First-principles data

TiCoAs in Pnma was studied in r2SCAN, where its real part of the dielectric constant at a wavelength of 633 nm equals 3.7 and its ε″(633 nm) equals 22.
Within r2SCAN, Ta<sub>4</sub>RhC<sub>2</sub> in Cmcm, No. 63 is found to have a real part of the dielectric constant at a wavelength of 633 nm of 1.0 and an ε″(633 nm) of 24.
Within r2SCAN, Y<sub>3</sub>Ag<sub>2</sub>Si<sub>4</sub> in C2/m, No. 12 is found to have a real part of the dielectric constant at a wavelength of 633 nm of 3.6 and an ε″(633 nm) of 17.
Within r2SCAN, CaGeP in P4/nmm, No. 129 is found to have a real part of the dielectric constant at a wavelength of 633 nm of 9.3 and an ε″(633 nm) of 8.1.
Within r2SCAN, VMnB in P-62m is found to have a real part of the dielectric constant at a wavelength of 633 nm of 10 and an ε″(633 nm) of 37.
Within r2SCAN, Zr<sub>2</sub>Ni<sub>2</sub>SnSb in I-42d, No. 122 is found to have a real part of the dielectric constant at a wavelength of 633 nm of 20 and an ε″(633 nm) of 13.
Within r2SCAN, MoRu<sub>6</sub>Ga<sub>5</sub> in Immm, No. 71 is found to have a real part of the dielectric constant at a wavelength of 633 nm of 11 and an ε″(633 nm) of 23.
Within r2SCAN, ordered Hf<sub>0.25</sub>Zr<sub>0.5</sub>Ti<sub>0.25</sub> in I-4m2, No. 119 is found to have a real part of the dielectric constant at a wavelength of 633 nm of -4.7 and an ε″(633 nm) of 18.
Sc<sub>6</sub>ZnIn in P4/mmm, No. 123 was studied in r2SCAN, where its real part of the dielectric constant at a wavelength of 633 nm equals -6.6 and its ε″(633 nm) equals 14.
HfCu<sub>6</sub>Si<sub>2</sub> in P4/mmm, No. 123 was studied in r2SCAN, where its real part of the dielectric constant at a wavelength of 633 nm equals -5.3 and its ε″(633 nm) equals 11.
La<sub>5</sub>Ni<sub>2</sub>Au<sub>5</sub> in C2/m, No. 12 was studied in r2SCAN, where its real part of the dielectric constant at a wavelength of 633 nm equals -5.8 and its ε″(633 nm) equals 16.
Within r2SCAN, Y6SbAs3P2 in C2/m is found to have a real part of the dielectric constant at a wavelength of 633 nm of 8.1 and an ε″(633 nm) of 10.